We ran PBEsol on the band of the rock of CH3 bonded to Si (mixed with the antisymmetric Si-C stretch of CH3 bonded to Si; the 3rd highest in wavenumber of 3 such; one mode per cell) at the reacting site before the step O-SiMe3* + WF6 → O-WF5* + SiMe3F (earlier: SiMe3(NMe2) binds at O-H and loses NMe2 as HNMe2) on hydroxylated (101) face of α-cristobalite SiO2 with 4.9 OH nm⁻² present as single silanols (supercell cross-section 1.6 nm²) (remark: such values missed their lab check in r2SCAN+rVV10) and found that its band position (harmonic approximation) is 670 1/cm.
When a cobalt atom occupying a titanium lattice site (Co_Ti) in anatase titanium(IV) oxide (charge -2, spin 3/2, about C2 symmetry, nucleus: Co with 6 O at 2.02 to 2.13 Å, part of the defect and with the most spin) is calculated with HSE06 (remark: not checked against measurements), the C_Q(⁵⁹Co) is 101 MHz and the η_Q is 0.57.
When a silver atom occupying a tin lattice site (Ag_Sn) in tetragonal rutile tin(IV) oxide (charge -1, spin 1, about D2h symmetry, nucleus: O with 3 Sn at 2.04 to 2.08 Å, 4.69 Å from the atom with the most spin, mean of 2 alike) is calculated with DD-PBE0 on HSE06 geometries, the ¹⁷O isotropic hyperfine coupling constant is -5.49 MHz, the uniaxial hyperfine constant b of the oxygen-17 nucleus (A∥ = a + 2b) is -1.39 MHz, the e²qQ/h for ¹⁷O is 6.48 MHz and the integrated spin magnetization in the atom's Voronoi volume is 0.015 electrons.
When gaseous Hdmap (name: 1-dimethylamino-2-propanol) is calculated with G0W0@ωB97X-D3(BJ)//ωB97X-D3(BJ), the binding energy of occupied level 1 counted down from the HOMO, degenerate levels counted once is 9.0 eV, the binding energy of occupied level 2 counted down from the HOMO, degenerate levels counted once is 10.3 eV, the binding energy of occupied level 3 counted down from the HOMO, degenerate levels counted once is 11.7 eV, the binding energy of occupied level 4 counted down from the HOMO, degenerate levels counted once is 12.7 eV, the binding energy of occupied level 5 counted down from the HOMO, degenerate levels counted once is 13.0 eV and the binding energy of occupied level 6 counted down from the HOMO, degenerate levels counted once is 13.5 eV.
We ran G0W0@ωB97X-D3(BJ)//ωB97X-D3(BJ) on gaseous WF5(NEtMe) (name: (ethylmethylamido)pentafluorotungsten) (remark: not checked against measurements) and found that its binding energy of occupied level 25 counted down from the HOMO, degenerate levels counted once is 35.9 eV and its binding energy of occupied level 26 counted down from the HOMO, degenerate levels counted once is 36.8 eV.
When a surface Si atom (bonded to 3 N; 0.1 Å below the adsorbate-free surface's top heavy atom; one of 2 alike) beside intact adsorbed CO on pristine (10-10) facet of β-phase Si3N4 (adsorbed at an areal density of 0.76/nm²) is calculated with r2SCAN ΔSCF on r2SCAN+rVV10 geometries (remark: its lab check passed, but had no case like this; a bond of the surface opens; less sure, as electrons probably drifted into a level that the hole pulls down), the BE(Si 2p3/2) relative to E_vac of the surface prior to adsorption (single-line experimental calibration) is 107.73 eV, the ΔBE(Si 2p3/2) vs. the substrate peak is 0.34 eV and the Si 2p3/2 final-state shift vs. the substrate line is -0.16 eV.
We ran optB88-vdW//rev-vdW-DF2 on the reaction SiF* → F* + Si* on Si-terminated tetragonal WSi2(112) precovered with 4.8 Cl per nm² (cell cross-section 1.24 nm^2) (remark: not checked against measurements; the surface itself rearranges; the layer rearranges into a higher form than its reference, and a lower one may exist) and found that its reaction energy with each species adsorbed separately is 0.05 eV.
We ran r2SCAN+rVV10 on the reaction C2H2(g) → C2H2* (addition to dangling bonds; one C atom bonds to each site) at two top atoms that face each other across a trough (bare Si and bare C) on 4H-SiC (11-20) surface with the remaining sites H-covered (periodic surface cell, 1.07 nm²) and found that its interatomic distance of the newly created C-Si bond in the reaction product is 1.87 Å and its new C-C bond length in the product is 1.51 Å.